orthorhombic GeO (germanium monoxide) in Pca21 / r2SCAN+rVV10 and r2SCAN / k²_max (thickness-shear mode): 2.4 % / maximum e31,f: 0.30 C m⁻² / largest energy harvesting figure of merit e31,f²/ε: 0.9 GPa
monoclinic Fe2CaSi4O12 in C2 / r2SCAN+U and HSE06 / k²_max (thickness-shear mode): 6.5 % / maximum e31,f: 0.59 C m⁻² / largest energy harvesting figure of merit e31,f²/ε: 3.9 GPa